First-principles data

* Ni0.625Mg0.375WO4 (P2/c), random alloy: r²SCAN+U net spin magnetic moment per atom 0.00 μ_B/atom
* (Fe0.75Rh0.25)2O3 (#167), random-alloy phase: r²SCAN+U net spin magnetic moment per atom 0.00 μ_B/atom
* Ga0.5Fe0.5N (#216), random-alloy phase: r²SCAN net spin magnetic moment per atom 0.00 μ_B/atom
* Cu2Cd0.25Mn0.75SnS4 (I-42m), random alloy: r²SCAN net spin magnetic moment per atom 0.00 μ_B/atom